- C2H2* → CHC* + H* on Hf/N-terminated HfN(100): harmonic transition-state theory on RPBE//rev-vdW-DF2 (remark: the program warned about an electronic state) log10 kf(200 °C) in s⁻¹ 2.6, log10 kf(300 °C) in s⁻¹ 4.5, log10 kf(400 °C) in s⁻¹ 5.8, lg(k_rev/s⁻¹) at 300 °C, site-normalised, unit coverages 4.0
- (Al + F)-doped rutile TiO2 (8-f.u. cell, 1 Ti replaced with Al, 1 O replaced with F), lowest-energy config. found, fully strained (101) epi film on SnO2, SG P1, ideal rutile a, b, c axes: DFT-PBEsol (remark: the same calculation in PBEsol on the r2SCAN+rVV10 structure missed its lab check; for one orientation of the dopants) a-axis high-frequency permittivity ε∞ 5.61, electronic dielectric constant ε∞ along b 5.55, ε∞ (E ∥ c) 6.94
- polar orthorhombic (Pca21) ZrO2 with Al on 12.5% of the cation sites, Ti on 6.25% of the cation sites and compensating vacancies on 3.12% of the O sites, stress-free, one quasi-random Zr26Al4Ti2O62 cell: DFT (r2SCAN) (remark: not checked against measurements; uncertain, as one strain is very soft) Hill-averaged bulk modulus 153 GPa, Hill average of the shear modulus, μH 71 GPa
- reaction NH* + O* → OH* + N* on Si-terminated C49-TiSi2(021) (axes a < c < b): rev-vdW-DF2 (remark: this method missed its lab check; the barrier may be too low, as DFT didn't follow the whole path) energy barrier measured from the isolated adsorbed reactants 1.13 eV
- germanium, hydrogen in an interstitial position (H_i), net spin moment: 0 μB for charge +1, 1 μB for charge 0: HISS (remark: one charge is never the lowest (negative U)) mass-weighted displacement ΔQ between charge states +1 and 0 1.24 amu^½ Å, maximum displacement of any atom between the q = +1 and q = 0 geometries 0.04 Å
- 3C-SiC (F-43m), Ru on C's site: r2SCAN with HSE06 band edges zero-phonon line for electron capture in charge state +2 1.46 eV, relaxation energy E_rel (electron capture, initial charge +2) 0.39 eV, mean phonon energy Eph for capture of an electron by the +2 charge state 66 meV, HR factor S, lower limit (e⁻ capture, charge state +2) 5.8, classical barrier for nonradiative electron capture in the +2 charge state 0.76 eV, emission FWHM at 300 K for electron capture in charge state +2 0.41 eV
- clean Si(001)-2×1, band of the scissor of SbH2 bonded to Si (one mode per cell) at the reacting site after the step SbH3(g) → SbH2* + H* (at the two atoms of one dimer (bare Si and bare Si)), 2.4 nm² cell: DFT-PBEsol (remark: not checked against measurements; the product may have lower forms; rough, from few k-points) IR band intensity per simulation cell (sum over both field directions parallel to the surface) 51 km/mol
- short-circuited TaC(111)/Pca2_1-HfO2(001)/TaC(111) heterostructure with each electrode terminated by its C plane, 8 cation planes thick, rock-salt TaC strained to fit the film, single domain, polarization counted from cubic fluorite: LDA on r2SCAN+rVV10 geometries (remark: the same calculation in r2SCAN+rVV10 missed its lab check; an electrode reconstructed; an interface reacted; includes any change in the interface's bonding) change in electron Schottky barrier height on polarization reversal (P away from minus toward the electrode) -0.39 eV
- gas-phase dissociation BCl3(NHMe2) → BCl2(NHMe2) + Cl: ωB97M-V//ωB97X-D3(BJ) (remark: not checked against measurements) bond dissociation energy D_0 5.09 eV
- amorphous indium gallium zinc oxide with an atomic ratio of In:Ga:Zn = 1:3:2, O atom (neighbours Ga at 1.82 Å (which has 3 O), Ga at 1.93 Å (4 O), Zn at 2.11 Å (4 O); 1.92 Å from the defect) at an O vacancy (charge +1; the missing O was bonded to 3 Ga; nearest metals Ga at 1.7 Å, Ga at 1.8 Å, Ga at 1.9 Å, Zn at 3.5 Å and Zn at 3.5 Å): LAK on r2SCAN geometries (remark: a learned potential made the glass; this form is never the stable one in HSE06) s-projected atomic spin population (PAW sphere) 0.007 electrons, atomic p spin population (PAW sphere) 0.084 electrons
- initially bare NiSi(010), in the setting Pnma, whose b is the shortest axis, after adsorbing 7.1 F per nm², 1.13 nm² cell: RPBE//r2SCAN+rVV10 (remark: a rebuilt layer, which a real surface needn't reach; the starting surface has a lower form) work function 5.88 eV, work function change upon surface modification 1.33 eV
- gas-phase dissociative electron attachment e⁻ + HfEtCl3 → HfEtCl2 + Cl⁻: CCSD(T)//ωB97X-D3(BJ) (remark: not checked against measurements) minimum energy thermochemically required for the reaction at 0 K 1.91 eV
- diffusion of B in bulk bcc Mo: RPBE (remark: the same calculation in r2SCAN missed its lab check) sum of migration energy and any defect formation energy 1.20 eV
- β-trisilicon tetranitride, tantalum in an interstitial position (Ta_i): hybrid DFT (HSE06) minimum Ta–N interatomic distance in charge state +3 2.34 Å, minimum Ta–N interatomic distance in charge state +2 2.37 Å, minimum Ta–N interatomic distance in charge state +1 2.39 Å, minimum Ta–N interatomic distance in charge state 0 2.43 Å, minimum Ta–N interatomic distance in charge state -1 2.46 Å
- amorphous In-Ga-Zn oxide (In:Ga:Zn = 1:1:2), O atom (bonded to 1 In, 1 Ga and 2 Zn; 3.93 Å from the defect) at interstitial H (charge +1; as a hydroxyl; nearest metals Zn at 2.5 Å, Zn at 2.6 Å, Zn at 2.6 Å, Zn at 2.9 Å and Zn at 3.0 Å): LAK on r2SCAN geometries (remark: such values missed their lab check; a learned potential made the glass; includes a lasting rearrangement of the glass) ¹⁷O quadrupolar coupling constant C_Q -2.43 MHz
- a-HfO2 (6.7 OH/nm²), reaction O-H* + Ru(EtCp)2 → O-Ru(EtCp)* + EtCpH (Ru(EtCp)2 = bis(ethylcyclopentadienyl)ruthenium) at a full inhibitor layer of butylphosphonic acid (bound by BuPO3H2 + OH* → PC4H10O3* + H2O; 3.3 per nm²), 1.19 nm² surface unit cell, gas-phase pressure of 10 Pa: transition-state theory on HSE06-D3(BJ)//r2SCAN+rVV10 (remark: not checked against measurements; one patch of a glass that a learned potential made; with estimated vibrations) log10 of the site-normalised net rate (s⁻¹) at 150 °C, parallel reactions not considered -40.4, log10 of the site-normalised net rate (s⁻¹) at 250 °C, parallel reactions not considered -33.0, log10 of the site-normalised net rate (s⁻¹) at 350 °C, parallel reactions not considered -27.9
- wurtzite GaN alloyed with B at 16.7% of the cation sites, (0001) film, -2% epitaxial strain, one Ga40B8N48 SQS supercell: DFT (LDA) (remark: not checked against measurements) thickness-mode electromechanical coupling coefficient kt² 0.1 %
- F on Se's site beside a vacancy of Se across the layer in free-standing monolayer 2H-WSe2: hybrid DFT (HSE06) (remark: not checked against measurements) E_f(q = 0), F2 gas and solid Se references 2.48 eV
- InH⁻ formation by electron attachment to gas-phase InHF with loss of a neutral fluorine atom: B2GP-PLYP-D3(BJ)//ωB97X-D3(BJ) (remark: not checked against measurements) minimum energy thermochemically required for the reaction at 0 K 3.31 eV
- CH3C(CH3)NH2(ads) → CH3C(CH3)NH(ads) + H(ads) on the Rh(111) surface: rev-vdW-DF2 (remark: this method missed its lab check) energy barrier for the surface reaction from the adsorbed initial state 1.21 eV
- elementary step Al(CH3)3Br* → Al(CH3)2Br* + CH3* on Al-terminated γ-phase TiAl(110): rev-vdW-DF2 transition-state Al–C bond length for the bond being broken 3.11 Å, imaginary frequency of the transition state (magnitude, rigid slab) 22 cm⁻¹, net charge on the adsorbate at the saddle point (Bader partitioning) -0.95 e, ZPE(TS) − ZPE(reactant state) -0.02 eV
- gaseous MoOCl(OH)⁻, doublet, anion of: chloro(hydroxo)oxomolybdenum: r2SCAN-D4//ωB97X-D3(BJ) electronic energy of the S = 3/2 state relative to the S = 1/2 state 0.23 eV
- the reactant complex of the gas-phase protolysis Ga(CH3)3 + CH3OH → Ga(CH3O)(CH3)2 + CH4, singlet: ωB97X-D3(BJ) scissile Ga–C bond distance 1.99 Å, Mayer bond order of the Ga–C bond broken in the reaction 1.02, scissile H–O bond distance 0.97 Å, Mayer bond order of the H–O bond broken in the reaction 0.95, distance between the Ga and O atoms that become bonded in the reaction 2.20 Å, Mayer bond index of the Ga-O bond that the reaction creates 0.26
- aqueous [Zn(C3H5NO2S)(H2O)2], distorted trigonal bipyramidal, singlet, ligand bound by 1 amine N, 1 carboxyl O and 1 thiol S; ligand, in any protonation state: L-cysteinate: B3LYP-D4/C-PCM with no outer waters highest harmonic vibrational frequency 3823 cm⁻¹
- amorphous indium gallium zinc oxide with an atomic ratio of In:Ga:Zn = 1:1:4, O atom (of a hydroxyl; neighbours Zn at 1.98 Å (which has 4 O), In at 2.06 Å (5 O); H at 0.985 Å; 0.99 Å from the defect) at interstitial H (charge +1; as a hydroxyl; nearest metals Zn at 2.3 Å, Ga at 2.5 Å, Zn at 2.5 Å, In at 2.6 Å and Zn at 2.9 Å), spectral broadening 1 eV, measured ZnO peak used as the energy calibration standard: r2SCAN with a full core hole (remark: such values missed their lab check; a learned potential made the glass; includes a lasting rearrangement of the glass) O K-edge absorption onset at a cross section of 0.25 Mb 532.86 eV, O K-edge absorption centroid position in the 528–548 eV window 539.42 eV, E_peak (O K-edge XAS, peak 1 of 2) 535.5 eV, E_peak (O K-edge XAS, 2nd of 2 peaks) 539.7 eV
- monoclinic gallium sesquioxide, rhodium substitutional on gallium (RhGa), lowest formation energy configuration for each q: DFT (r2SCAN) (remark: the supercell may bias an open shell's anisotropy; not checked against measurements) biaxial strain coefficient of the formation energy ((001) plane, tensile strain positive) in charge state +1, Fermi energy at the valence-band maximum -24 meV/%, formation energy change per unit tensile strain under [100] uniaxial stress, q = +1, EF at the valence band maximum 10 meV/%
- amorphous Ga-Zn-O with Ga:Zn = 1:5, O atom (bonded to 4 Zn; 3.05 Å from the defect) at an O vacancy (charge 0; the missing O was bonded to 4 Zn; nearest metals Zn at 1.6 Å, Zn at 1.7 Å, Zn at 1.7 Å, Zn at 1.9 Å and Zn at 3.7 Å): DFT (r2SCAN) (remark: such values missed their lab check; a learned potential made the glass) ¹⁷O quadrupolar coupling constant C_Q -1.90 MHz, EFG asymmetry parameter η 0.76
- O atom in an interstitial site of the asymmetric 22° (10 -9 -1 7)/(5 -11 6 7) GB in hcp Ru, rank 3 among 136 sites, lowest MLIP energy first, solute density 0.84 nm⁻²: PBEsol + Landauer transport (remark: the same calculation in r2SCAN missed its lab check on pure metals' clean boundaries; the solute changed the boundary's structure) excess specific resistance relative to the clean boundary -0.022 fΩ m², RA 0.646 fΩ m², mean electron reflectance with the (10 -9 -1 7) grain as the incident side 49.9 %, mean electron reflectance with the (5 -11 6 7) grain as the incident side 51.1 %, specific Landauer conductance (per unit area) 0.7823 ×10¹⁵ S/m²
- the reaction MoO2(NH2)Br2* → MoO2(NH2)Br* + Br* on Mo/N-terminated β-Mo2N(001): rev-vdW-DF2 (remark: this method puts whole depositions too far uphill) ΔEr (each adsorbed species calculated separately) -1.36 eV
- amorphous indium gallium zinc oxide with an atomic ratio of In:Ga:Zn = 1:3:6, O atom (bonded to 1 In, 1 Ga and 2 Zn; 2.91 Å from the defect) at an O vacancy holding one H (charge +1; as H on metal; the missing O was bonded to 1 Ga and 2 Zn; nearest metals Ga at 1.8 Å, Zn at 1.9 Å, Zn at 2.3 Å, Zn at 2.6 Å and Ga at 3.3 Å): LAK on r2SCAN geometries (remark: such values missed their lab check; a learned potential made the glass; the sign means little, as η is near 1) ¹⁷O quadrupolar coupling constant C_Q -2.05 MHz
- amorphous In-Zn-O with In:Zn = 2:1, O atom (bonded to 2 In and 1 Zn; 3.89 Å from the defect) at interstitial H (charge +1; as a hydroxyl; nearest metals In at 2.6 Å, Zn at 2.6 Å, In at 2.7 Å, In at 3.1 Å and In at 3.2 Å): HSE06 on r2SCAN geometries (remark: such values missed their lab check; a learned potential made the glass; includes a lasting rearrangement of the glass) ¹⁷O quadrupolar coupling constant C_Q 5.35 MHz
- the aqueous cleavage of the Ge-Si bond of Ge(SiH3)(OH)2-SiH3 (a cluster model of SiGe) by F⁻, 3 further explicit waters, etchant at 1 mol/L, associative path: DLPNO-CCSD(T)/CBS//B3LYP-D4 plus ωB97M-V/SMD solvation (remark: this method missed its lab check; ωB97M-V's barriers for Ge and SiGe are far above those from measured etch rates) activation free energy at 25 °C (largest rise from the reactants or any earlier minimum) 134.3 kJ mol⁻¹, log10 of the reaction rate per bond in 1/s from the Eyring equation at 25 °C with 1 M etchant -10.7